With DFT (r2SCAN), we obtain for the Sc-Ru-Ag compound Sc2RuAg2 (I4/mmm, no. 139) a plasma frequency of 4.01 eV, a rms Fermi velocity of 4.68 ×10⁵ m/s, a resistivity times mean free path of 15.8 ×10⁻¹⁶ Ω m², a lowest plasma frequency of 3.38 eV, a highest plasma frequency of 5.04 eV and a resistivity times mean free path along best axis of 11.8 ×10⁻¹⁶ Ω m².
With DFT (r2SCAN), we obtain for BaZr3N4 (barium zirconium nitride) (P6_3/mmc, no. 194) a plasma frequency of 4.63 eV, a rms Fermi velocity of 6.91 ×10⁵ m/s, a resistivity times mean free path of 16.8 ×10⁻¹⁶ Ω m², a lowest plasma frequency of 4.50 eV, a highest plasma frequency of 4.70 eV and a resistivity times mean free path along best axis of 15.3 ×10⁻¹⁶ Ω m².
Calculations on the Ta-Nb-Au compound Ta2NbAu (Cmmm, no. 65) with DFT (r2SCAN) yield a plasma frequency of 5.44 eV, a rms Fermi velocity of 5.36 ×10⁵ m/s, a resistivity times mean free path of 9.68 ×10⁻¹⁶ Ω m², a lowest plasma frequency of 4.21 eV, a highest plasma frequency of 6.30 eV and a resistivity times mean free path along best axis of 6.68 ×10⁻¹⁶ Ω m².
Calculations on Sr3RhC4 (strontium rhodium carbide) (C2/m, no. 12) with DFT (r2SCAN) yield a plasma frequency of 2.22 eV, a rms Fermi velocity of 3.49 ×10⁵ m/s, a resistivity times mean free path of 38.0 ×10⁻¹⁶ Ω m², a lowest plasma frequency of 1.94 eV, a highest plasma frequency of 2.46 eV and a resistivity times mean free path along best axis of 33.2 ×10⁻¹⁶ Ω m².
Calculations on La3Mg3IrPt2 (P-62m) with DFT (r2SCAN) yield a plasma frequency of 3.00 eV, a rms Fermi velocity of 3.52 ×10⁵ m/s, a resistivity times mean free path of 20.4 ×10⁻¹⁶ Ω m², a lowest plasma frequency of 2.72 eV, a highest plasma frequency of 3.50 eV and a resistivity times mean free path along best axis of 14.7 ×10⁻¹⁶ Ω m².
With DFT (r2SCAN), we obtain for the Pd-Pt-Ag compound Pd2PtAg6 (C2/m, no. 12) a plasma frequency of 5.32 eV, a rms Fermi velocity of 8.54 ×10⁵ m/s, a resistivity times mean free path of 15.5 ×10⁻¹⁶ Ω m², a lowest plasma frequency of 4.71 eV, a highest plasma frequency of 5.77 eV and a resistivity times mean free path along best axis of 13.6 ×10⁻¹⁶ Ω m².
With DFT (r2SCAN), we obtain for HoGa (Cmcm) a plasma frequency of 3.29 eV, a rms Fermi velocity of 4.22 ×10⁵ m/s, a resistivity times mean free path of 20.2 ×10⁻¹⁶ Ω m², a lowest plasma frequency of 2.69 eV, a highest plasma frequency of 3.81 eV and a resistivity times mean free path along best axis of 14.9 ×10⁻¹⁶ Ω m².
Calculations on Zr2SnP (zirconium tin phosphide) (R3m, no. 160) with DFT (r2SCAN) yield a plasma frequency of 4.20 eV, a rms Fermi velocity of 5.63 ×10⁵ m/s, a resistivity times mean free path of 17.3 ×10⁻¹⁶ Ω m², a lowest plasma frequency of 3.45 eV, a highest plasma frequency of 4.53 eV and a resistivity times mean free path along best axis of 14.8 ×10⁻¹⁶ Ω m².
Calculations on the Ca-Mg-Ga compound Ca2Mg3Ga2 (C2/m, no. 12) with DFT (r2SCAN) yield a plasma frequency of 4.16 eV, a rms Fermi velocity of 5.71 ×10⁵ m/s, a resistivity times mean free path of 17.5 ×10⁻¹⁶ Ω m², a lowest plasma frequency of 3.54 eV, a highest plasma frequency of 4.82 eV and a resistivity times mean free path along best axis of 13.5 ×10⁻¹⁶ Ω m².
With DFT (r2SCAN), we obtain for the Gd-Zn compound GdZn2 (Imma, no. 74) a plasma frequency of 3.81 eV, a rms Fermi velocity of 3.99 ×10⁵ m/s, a resistivity times mean free path of 15.1 ×10⁻¹⁶ Ω m², a lowest plasma frequency of 3.51 eV, a highest plasma frequency of 4.08 eV and a resistivity times mean free path along best axis of 14.0 ×10⁻¹⁶ Ω m².
With DFT (r2SCAN), we obtain for Cu4AuSb (copper gold antimonide) (F-43m, no. 216) a plasma frequency of 5.58 eV, a rms Fermi velocity of 9.28 ×10⁵ m/s and a resistivity times mean free path of 15.6 ×10⁻¹⁶ Ω m².
Calculations on the Sc-Cu-Al compound Sc2CuAl3 (R-3m, no. 166) with DFT (r2SCAN) yield a plasma frequency of 4.80 eV, a rms Fermi velocity of 4.82 ×10⁵ m/s, a resistivity times mean free path of 11.0 ×10⁻¹⁶ Ω m², a lowest plasma frequency of 4.64 eV, a highest plasma frequency of 5.10 eV and a resistivity times mean free path along best axis of 9.56 ×10⁻¹⁶ Ω m².
Calculations on the Mg-Pt-Ag-Zn compound MgPtAgZn (F-43m, no. 216) with DFT (r2SCAN) yield a plasma frequency of 8.13 eV, a rms Fermi velocity of 11.6 ×10⁵ m/s and a resistivity times mean free path of 8.76 ×10⁻¹⁶ Ω m².
With DFT (r2SCAN), we obtain for the Mg-Ag-Zn-Al compound Mg2Ag2Zn5Al (P4/mbm, no. 127) a plasma frequency of 5.94 eV, a rms Fermi velocity of 9.19 ×10⁵ m/s, a resistivity times mean free path of 14.2 ×10⁻¹⁶ Ω m², a lowest plasma frequency of 4.76 eV, a highest plasma frequency of 7.78 eV and a resistivity times mean free path along best axis of 9.33 ×10⁻¹⁶ Ω m².
With r2SCAN+rVV10, we obtain for Ca2LaInTe4 (P2/m) a plasma frequency of 0.25 eV, a rms Fermi velocity of 1.75 ×10⁵ m/s, a lowest plasma frequency of 0.11 eV, a highest plasma frequency of 0.31 eV and a resistivity times mean free path along best axis of 996 ×10⁻¹⁶ Ω m².
With DFT (r2SCAN), we obtain for the Ca-Au-Zn compound CaAu6Zn6 (Immm, no. 71) a plasma frequency of 5.82 eV, a rms Fermi velocity of 9.02 ×10⁵ m/s, a resistivity times mean free path of 13.7 ×10⁻¹⁶ Ω m², a lowest plasma frequency of 5.46 eV, a highest plasma frequency of 6.36 eV and a resistivity times mean free path along best axis of 12.0 ×10⁻¹⁶ Ω m².